First-principles data

When TiWB2 [Amm2] is calculated with DFT-HSE06, the DOS within ~0.2 eV of EF is 0.155 states/eV per atom and the average Fermi velocity is 5.502 10⁵ m/s.
We ran DFT-PBEsol on the (101) surface of BaCaAsF [P4/nmm] (8.4 Å film) (remark: doubtful: the cells may differ in a second way, such as a distortion that only some of them made, so their differences needn't come from the stated change) and found that its calculated minimum vertical band gap is 1.458 eV.
We ran DFT-r2SCAN on CoTi4 [I4/m] and found that its DOS within ~0.2 eV of EF is 1.195 states/eV per atom.
When Rh3Cr [Pm-3m] is calculated with DFT-r2SCAN, the DOS within ~0.4 eV of EF is 0.959 states/eV per atom, the spin polarisation of the electronic states near the Fermi level is 22.88 % and the largest on-site spin moment is 2.932 μ_B.
When a Bi substitutional on Sn (site 2 of 4) in Sn8InCuAu6 [P-3m1] (1-in-24 replacement) is calculated with DFT (LDA) (remark: doubtful: it includes the strain energy of another functional's geometry), the substitutional energy is 0.44 eV.
When the (100) surface plane of dimagnesium tricarbide [C2/m] (4.7 Å thick) is calculated with DFT-HSE06, the valence band maximum below the vacuum level is 4.66 eV.
We ran rVV10 on TaTi2HfS2Te5Se [Pm] and found that its DOS within ~0.4 eV of EF is 0.507 states/eV per atom and its alloy formation enthalpy from the Pm parent compounds Hf3TaS2Te5Se and Ti3TaS2Te5Se is -11.49 meV per atom.
When Li substituting for Ag in chalcopyrite AgGaS2 [I-42d] (1 in 8) is calculated with DFT-r2SCAN, the unit-cell parameter a is 5.739 angstrom, the lattice constant c is 10.38 angstrom, the average distance from the impurity site to the 4 nearest atoms is 2.474 angstrom and the change in average atomic volume is -0.760 %.
We ran DFT (LDA) on the (010) surface plane of Ge3Si [Pmc21] (20.6 Å film with H-terminated surfaces) and found that its valence band maximum below the vacuum level is 4.25 eV.
When Sb13SeTe21 [R3] is calculated with rVV10 (remark: doubtful: the moment doesn't fit the electron count, so bands are partly filled on this k-mesh), the largest on-site spin moment is 0.107 μ_B.
When SnGa3Ag12 [P4/mmm] is calculated with r2SCAN+SOC (remark: doubtful: the k-mesh, or the interpolation on it, may be too coarse), the DOS within ~0.4 eV of EF is 0.331 states/eV per atom.
We ran DFT-HSE06 on the (001) surface plane of cadmium(II) selenide [P42/mnm] (10.8 Å thick) and found that its avg. NN distance rNN is 2.590 angstrom, its z_max − z_min of the slab's atomic positions is 9.053 angstrom and its smallest interatomic separation is 2.556 angstrom.
We ran vdW-DF-cx on a (110) film of Cu4Ni (~8 Å slab cut parallel to {210} of the cubic parent structure, with Ir occupying the outermost Cu sites) and found that its work function is 4.68 eV.
When a Ba substitutional on Mg (12-fold site) in anticotunnite dimagnesium silicide (1-in-16 replacement) is calculated with DFT-r2SCAN, the substitutional energy is 0.85 eV.
When InCuY [P-62m] is calculated with AM05, the DOS within ~0.4 eV of EF is 0.537 states/eV per atom.
We ran DFT-r2SCAN on the (100) surface of Zr6PtPd [I4/mmm] (9.3 Å film) and found that its avg. NN distance rNN is 2.835 angstrom, its z_max − z_min of the slab's atomic positions is 7.028 angstrom and its smallest interatomic separation is 2.710 angstrom.